* NbSnPtTe6 (space group R3), -1% biaxial strain in the (0001) plane: r2SCAN+rVV10 cell length a 7.126 Å, cell length c 17.81 Å, crystallographic density Dx 7.455 g/cc, average nearest-neighbor distance 2.743 Å, minimum distance from Nb to its nearest neighbors 2.765 Å, largest Nb–ligand distance in the first coordination shell 2.799 Å
* MgZnSn₂P₄O₁₆ (space group C2/m): r2SCAN electron effective mass 0.49 m0
* MnRh₂S₄ (space group Fd3̄m): HSE06 calculated direct gap Eg,dir 1.931 eV, largest local spin magnetic moment μ_spin 4.386 Bohr magnetons
* Mn23C6 (space group Fm-3m), at 1.5 GPa: r2SCAN (remark: doubtful) net spin moment 1.05 μB per atom
* Na2HI (space group P4/mmm): HSE06 threshold energy for strong absorption (10 per micrometer) 4.372 eV, optical reflectivity at a wavelength of 589 nm 7.979 %, refractive index n (λ = 589 nm) 1.787, extinction coefficient at 589 nm 0.000, refractive index n (λ = 193 nm) 1.748, extinction coefficient at 193 nm 0.601
* NdNb2Al4 (space group I4/mmm): HSE06 net spin moment 0.50 μB per atom
* BaAg₂Al (space group Cmcm): MACE-MPA-0 (machine-learned potential) formation energy from the elements -0.23 eV/atom
* Y₂Co₆Al₃B (space group P6̄m2), ε_[0001] = -2%, uniaxial: r2SCAN calculated band gap Eg 0.00 eV